DFT results

compound	space group	system	theory	result
Rb16 Se25 Th8	P1	-	r2SCAN+rVV10	bulk modulus 29 GPa
In1 Li1 Mg2 Sb4	Pc	-	r2SCANh	magnetic moment 0.00 μB per atom
B2 Be2 O5	Cm	-	DD-r2SCANH	calculated band gap 11.12 eV
Ga6 Li1 Si1	R-3m	temperature: 900, bands: hse06, carriers: holes, doping: 19	strained cells' stresses (r2SCAN+rVV10)	longitudinal modulus, as AMSET was given it 126 GPa
As1 P1 Zn3	Pmm2	-	r2SCAN+rVV10	shear modulus 37 GPa; Young's modulus 96 GPa
Mg3 O2 Sc9	P-3m1	-	r2SCAN	volume 19.8 Å³ per atom
K3 Ni5 O10	Cm	-	r2SCAN+U	formation energy -1.19 eV per atom
(110)-oriented Au5 Ca1 surface	F-43m	-	r2SCAN	surface energy 0.91 J/m²
C1 K1 N1 O1	R3m	-	r2SCAN	shear modulus 3 GPa; Young's modulus 10 GPa
MnRuAl3	P3m1	-	r2SCAN	formation energy -0.41 eV per atom
Cl4 Cs6 F30 O1 Re1 Ta5	P1	-	HSE06	calculated least direct gap 2.92 eV; calculated band gap with spin-orbit coupling 2.85 eV
CsAlO2	I4/mmm	(310) surface	r2SCAN	ionization energy 3.88 eV
Fe2 Mn3	P4_132	-	r2SCAN	volume 13.1 Å³ per atom
Al3 As3 S1 Zn1	Pmn2_1	-	HSEsol	calculated least direct gap 2.30 eV; calculated band gap with spin-orbit coupling 2.25 eV
ZnSnF4	Pnna	-	r2SCAN	density 5.21 g/cm³; energy above competing phases 27 meV/atom; cohesive energy 3.85 eV/atom
Zn2BiSb3	P21/c	(210) surface	r2SCAN	surface energy 0.32 J/m²